DFT results

| crystal | system | method | remark | ⁶⁷Zn NMR quadrupolar coupling parameter C_Q [MHz] | EFG tensor asymmetry |
|---|---|---|---|---|---|
| reduced-density amorphous InGaZnO₄ (ρ = 5.24 g cm⁻³) | Zn atom (bonded to 4 O; 3.28 Å from the defect) at an O vacancy (charge +2; the missing O was bonded to 3 In and 1 Zn; nearest metals In at 2.4 Å, In at 2.6 Å, Zn at 2.8 Å, In at 3.2 Å and Zn at 3.3 Å) | DFT-r2SCAN | such values missed their lab check; a learned potential made the glass; includes a lasting rearrangement of the glass | -20.6 | 0.77 |